DFT results

Q: What does r2SCAN+rVV10 give for Nb2S5 (R-3m)?
A: The volume is 19.1 Å³ per atom.

Q: What does r²SCAN give for LaAu2InO4 (Cmcm)?
A: The volume is 16.8 Å³ per atom.